ordered ZnSe$_{0.25}$S$_{0.75}$ (P$\bar{4}$3m), point defect Cl$_{\mathrm{i}}$, alloy with ordered site occupancies | r2SCAN with HSE06 band edges (remark: a lower state may be missing; the guest may have taken a host atom's site; a further charge may be stable) | most positive thermodynamically stable charge state: 1 e
hafnon (hafnium(IV) silicate), vanadium at the Si position | DD-RSH-CAM (remark: this method missed its lab check) | most positive thermodynamically stable charge state: 1 e
h-boron nitride (P6$_3$/mmc), point defect Li$_{\mathrm{B}}$ | DD-RSH-CAM (remark: a further charge may be stable) | most positive thermodynamically stable charge state: 1 e
trigonal tellurium (P3$_1$21), point defect Bi$_{\mathrm{Te}}$ | r2SCAN+rVV10 with HSE06 band edges (remark: this method missed its lab check) | most positive thermodynamically stable charge state: 0.00 e | lowest stable charge state q: -1 e
magnesium aluminium oxide spinel, point defect Sb$_{\mathrm{Al}}$ | hybrid DFT (HSE06) | most positive thermodynamically stable charge state: 2 e | lowest stable charge state q: -4 e
luzonite-type Ga$_{0.75}$Al$_{0.25}$As, point defect Ba$_{\mathrm{Ga}}$, alloy with ordered site occupancies | r2SCAN with HSE06 band edges (remark: this method missed its lab check) | most positive thermodynamically stable charge state: 1 e | lowest stable charge state q: -1 e
cubic La2O3 (Ia-3), Nb on La's site, on the 24d site with 6 O neighbours at a mean 2.45 Å | DD-RSH-CAM | most positive thermodynamically stable charge state: 2 e | lowest stable charge state q: -2 e
ordered Mg$_{0.25}$Zn$_{0.75}$Se (P$\bar{4}$3m), point defect Pd$_{\mathrm{Mg}}$, alloy with ordered site occupancies | r2SCAN with HSE06 band edges | most positive thermodynamically stable charge state: 1 e | lowest stable charge state q: -1 e
Al$_7$BN$_8$ (Cm), point defect C$_{\mathrm{N}}$, chemically ordered alloy, host site 2a with 1 B/3 Al coordination, d$_{avg}$ = 1.83 Å | DD-RSH-CAM (remark: a further charge may be stable; this method missed its lab check) | most positive thermodynamically stable charge state: 5 e
argutite (germanium(IV) oxide), point defect Cu$_{\mathrm{i}}$ | hybrid DFT (HSE06) (remark: a lower state may be missing; this method missed its lab check) | most positive thermodynamically stable charge state: 2 e | lowest stable charge state q: 0.00 e
zinc-blende Ge$_{0.5}$Si$_{0.5}$, point defect Cu$_{\mathrm{Ge}}$ | DD-RSH-CAM (remark: a charge may not be stable; this method missed its lab check) | most positive thermodynamically stable charge state: 1 e
ordered In$_{0.25}$Al$_{0.75}$As (P$\bar{4}$3m), point defect Bi$_{\mathrm{In}}$, alloy with ordered site occupancies | DD-RSH-CAM | most positive thermodynamically stable charge state: 2 e | lowest stable charge state q: 0.00 e